Within TASK, cadmium cyanamide in R-3m (+3% equibiaxial strain in (11-20), other strain components zero) is found to have a theoretical minimum direct band gap of 3.718 eV.
PtSSnTe3 in P3m1 was studied in r²SCAN+D3(BJ), where its formation energy from the elements equals -0.4 eV per atom.